Task: estimate the PBE+D3(BJ) result for trigonal MoNbS3Se [P3m1, #156] (-1% uniaxial strain along [1-100]).
Answer: volume 18.4 Å³ per atom

Task: estimate the DFT-PBE result for L11 CuPt [R-3m, #166].
Answer: volume 14.0 Å³ per atom